Simulation summary

formula & system & method & remark & equilibrium charge state for E_F = E_VBM of a-Al2O3 [e] & charge state of lowest formation energy at the conduction band minimum of amorphous Al2O3 [e] \\
\hline
a-Al2O3/a-SiO2 interface with a nearby oxygen vacancy & at a depth of 2.1 Å in amorphous Al2O3 from interface 1 & TASK & one site in one model; shallow levels aren't counted; a lower structure may be missing & 2 & 0.00 \\